Computed values

compound	method	remark	atomic adsorption energy with respect to the isolated atom (negative means binding) [eV]
one Ag adatom on the Ta(110) surface biaxially compressed by 1.5%	PBEsol	the same calculation in r2SCAN+rVV10 missed its lab check on metal adatoms	-3.360